First-principles data

compound & symmetry & functional & result \\
\hline
cubic manganese gallium nitride Mn$_{3}$GaN & No. 221 & DFT (r2SCAN) & density 6.48 g/cm³; energy above competing phases -17 meV/atom; cohesive energy 3.87 eV/atom; states at Fermi level 0.52 per eV per atom \\
Na2Ti4O9 & C2/m & DFT (r2SCAN) & density 3.63 g/cm³; energy above competing phases 14 meV/atom; cohesive energy 6.17 eV/atom \\